Computed values

We ran DFT-LDA on a 2D sheet of CuAsSe$_2$ (space group No. 62) (1-layer-thick film) (remark: doubtful: it includes the strain energy of another functional's geometry) and found that its formation energy is 0.11 eV/atom.
We ran r2SCAN meta-GGA on Hf2TiGe2 (space group C2/m) and found that its density of states within about 0.4 eV of the Fermi level is 0.610 states/eV per atom.